crystal, functional, remark, defect formation energy at the boundary minus that of the same defect in bulk TaN [eV]
diffusion of the F interstitial or interstitialcy along the (11-21) twin boundary in WC-type TaN, PBEsol, not checked against measurements, -1.32